Calculated properties

| compound | space group | system | method | remark | result |
|---|---|---|---|---|---|
| clean (110) surface of tungsten | - | tetrakis(dimethylamido)hafnium adsorbed on a full inhibitor layer of thiophene (bound by thiophene → C4H4S*; 2.7 per nm²), less one molecule per cell,, slab cell with a surface area of 1.48 nm² | rev-vdW-DF2//r²SCAN+rVV10 | not checked against measurements | molecular adsorption energy (negative if bound) -0.94 eV |
| β-Ga2O3 | C2/m | Al on Ga's site next to interstitial Ga, charge +1, on the Ga site with 4 O at 1.84 to 1.87 Å, atom: O with 1 Al at 1.72 Å and 2 Ga at 1.85 to 1.92 Å, 1.7 Å from the defect | PBEsol ΔSCF on r²SCAN geometries | such values missed their lab check | core-level O 1s binding-energy shift (relative to the same site in the perfect crystal) 0.39 eV; core-level O 1s binding-energy shift (relative to the mean over O's sites in the perfect crystal) 0.50 eV |
| gaseous ScI | - | name: scandium monoiodide | r²SCAN-D4//ωB97X-D3(BJ) | not checked against measurements; a ground state's spin is unsure; probably a little low, as the bonds to iodine come out too short | vertical electron affinity 1.02 eV |
| non-crystalline In–Ga–Zn oxide with [In]:[Ga]:[Zn] = 1:3:6 | - | O vacancy (charge +1; the missing O was bonded to 1 In, 2 Ga and 1 Zn; nearest metals Ga at 1.7 Å, Zn at 2.2 Å, In at 2.6 Å, Ga at 2.8 Å and Ga at 3.1 Å) | HSE06 on r²SCAN geometries | not checked against measurements; a learned potential made the glass; this form is never the stable one in HSE06 | standard deviation of the whole ESR pattern from In, Ga and H hyperfine splittings 94.2 mT; standard deviation of the whole ESR pattern from In, Ga and H hyperfine splittings (without the nucleus that adds most) 6.4 mT; participation ratio of the spin (as a share of a cell of about 150 atoms) 0.036 |
| Hf(NEtMe)4 adsorbed on Ru(0001), with a quarter layer of O in hcp hollows (2×2) | - | 0.57 intact molecules per nm² | r²SCAN+rVV10 | - | deformation energy of the surface 0.84 eV; deformation energy of the adsorbate 2.16 eV; interaction energy of the deformed adsorbate and surface -5.90 eV; nonlocal dispersion term of the adsorption energy -1.60 eV |
| amorphous SiOₓ with x = 1.5 (modelled as Si44O66) | - | one H2O molecule, at one cell's bottleneck, in a ring of 10 Si and 9 O atoms, centred 2.52 Å from the nearest atom of the undisturbed glass, closest contact H to O 1.76 Å, at the transition state | r²SCAN+rVV10 | the glass is a bond-switching model | harmonic wavenumber of the guest with the glass held still (7th highest mode) 230 cm-1; harmonic wavenumber of the guest with the glass held still (8th highest mode) 180 cm-1 |
| reaction Ti(N(CH3)2)* → Ti(CH3NCH2)* + H* on Al-terminated γ-TiAl(110) | - | - | RPBE//rev-vdW-DF2 | this method puts whole depositions too far uphill | reaction energy (each species adsorbed separately) -0.16 eV |
| reaction Rh(EtCp)* → Rh(cyclo[C(CHCH3)CHCHCHCH])* + H* on Rh(111) precovered with 4.0 N per nm² | - | lateral cell area: 1.01 nm² | r²SCAN+rVV10//rev-vdW-DF2 | the same calculation in rev-vdW-DF2 missed its lab check on clean surfaces' barriers; the slab's lower magnetic state isn't used | activation barrier from the adsorbed reactant 0.99 eV; reverse activation barrier from the separately adsorbed products 0.69 eV |
| clean (111) surface of copper | - | reaction C2H5O* + H2 → EtOH + H* at a full inhibitor layer of ethanol (bound by EtOH → C2H5O* + ½ H2; 4.7 per nm²), at a gas pressure of 10 Pa, in a 1.48 nm² simulation cell | transition-state theory on rev-vdW-DF2//r²SCAN+rVV10 | r2SCAN+rVV10 missed its lab check on layers' densities and losses | Arrhenius activation energy of the reaction from the adsorbed state (250 °C) 0.44 eV; log10 of the rate constant of the reaction from the adsorbed state in s⁻¹ (250 °C) 5.4; log10 of the reverse rate constant in s⁻¹ (250 °C) 5.4; Arrhenius activation energy of desorption of the gaseous product (250 °C) 0.36 eV; log10 of the rate constant of desorption of the gaseous product in s⁻¹ (250 °C) 13.0; log10 of the reaction probability per collision (250 °C) -7.0 |
| wurtzite-type AlN with beryllium substituted on 4.17% and hafnium on 4.17% of the cation sites | - | relaxed lattice parameters and positions (zero stress), one Al44Be2Hf2N48 SQS, no configurational averaging | PBEsol | - | static permittivity perpendicular to c (at fixed strain) 8.69; static permittivity along c (at fixed strain) 10.51 |
| bond scission of adsorbed HCOO that gives CO2* and H* on molybdenum (111) | - | - | harmonic transition-state theory on RPBE//rev-vdW-DF2 | the path may rise further; only an estimate, as no saddle converged | log10 of the forward rate constant in s⁻¹ (200 °C) 8.5; log10 of the forward rate constant in s⁻¹ (300 °C) 9.2; log10 of the forward rate constant in s⁻¹ (400 °C) 9.6; log10 of the backward rate constant in s⁻¹ (300 °C, per site at unit coverages) 4.8 |
| H-terminated Si(110) (one H per surface Si atom) | - | etch step (*Si)(*SiH)2SiH + H2O(g) → (*Si)(*SiH)2Si(OH) + H2(g) (H2O replacing H), 1.25 nm² slab model | HSE06-D3(BJ)//r²SCAN+rVV10 | its k-points omit Γ, so the gap may be too wide | lowest unoccupied level of the slab (after the step, with any gaseous product gone, relative to vacuum) -3.12 eV |